First-principles data

RPBE//r2SCAN+rVV10 run on clean GaAs(110) surface, reaction Ga(CH3)3(g) → Ga(CH3)2* + CH3* (dissociative adsorption; Ga(CH3)2 goes to the As atom and CH3 to the Ga atom) at two bonded surface atoms (bare Ga and bare As), slab model with a 1.35 nm² lateral cell (remark: not checked against measurements) finished: reaction energy with the separated reactants as the zero of energy, to the product = -0.08 eV
RPBE//rev-vdW-DF2 run on Mo(110) surface reaction C6H6* + O* → c-CCHCHCHCHCH* + OH* (remark: not checked against measurements) finished: energy change of the surface reaction, each species adsorbed on its own = 1.34 eV